Within DFT (LDA), Si2N2O (Cmc2_1) (under biaxial strain of -2.4% in the (001) plane, other dimensions fixed) (remark: doubtful) is found to have a hole mass (harmonic mean over directions) of 4.475 m_e.

Within rev-vdW-DF2, Mo3WO12 (Pm) is found to have a hole mass (harmonic mean over directions) of 1.776 m_e.

anti-Ruddlesden-Popper Sr4Sb2O (I4/mmm) was studied in DFT-PBE, where its hole mass (harmonic mean over directions) equals 0.268 m_e, its shear modulus (Hill average) equals 27.65 GPa, its Young's modulus (Hill average) equals 67.81 GPa, its elastic constant C11 equals 85.87 GPa and its elastic constant C12 equals 19.73 GPa.

A two-dimensional crystal of InCl3 (in the InBr3 lattice) was studied in DFT-PBE (remark: doubtful), where its hole mass (harmonic mean over directions) equals 5.885 m_e.

Within GLLB-SC, Ge2Y2Te5 (P-3m1) (-1% strain applied along the [1-100] axis) is found to have a hole mass (harmonic mean over directions) of 0.668 m_e.

wurtzite MgS (P6_3mc) was studied in rSCAN, where its hole mass (harmonic mean over directions) equals 0.703 m_e.

Within DFT-PBEsol, Zr2Pb3O7 (I4/mmm) (12 GPa) is found to have a hole mass (harmonic mean over directions) of 0.480 m_e.

Within SCAN, GaIn4P4As (Imm2) is found to have a hole mass (harmonic mean over directions) of 0.148 m_e.

Within DFT-PBE, Ti3CaBa2O9 (P4/mmm) (remark: doubtful) is found to have a hole mass (harmonic mean over directions) of 1.260 m_e.

GeSiO4 (P321) (under biaxial strain of -2.4% in the (0001) plane, other dimensions fixed) was studied in DFT-PBE, where its hole mass (harmonic mean over directions) equals 2.180 m_e, its energy relative to the unstrained cell equals 5.669 meV/atom and its mean in-plane stress, positive in tension equals -2.090 GPa.

Within DFT-PBEsol, LaYO3 (P3m1) is found to have a hole mass (harmonic mean over directions) of 8.975 m_e.

LiF was studied in DFT (r2SCAN) (remark: doubtful), where its hole mass (harmonic mean over directions) equals 2.374 m_e.

Within DFT (LDA), InAl3O6 (Cm) is found to have a hole mass (harmonic mean over directions) of 5.486 m_e.

Li2FCl (P4/mmm) was studied in PBE+D3(BJ) (remark: doubtful), where its hole mass (harmonic mean over directions) equals 0.947 m_e.

Within DFT-PBE, Zn2MgO3 (Imm2) (+2% axial strain along [010] at fixed cross-section) (remark: doubtful) is found to have a hole mass (harmonic mean over directions) of 0.654 m_e.

Within DFT (LDA), cubic HfO2 (Fm-3m) is found to have a hole mass (harmonic mean over directions) of 0.713 m_e.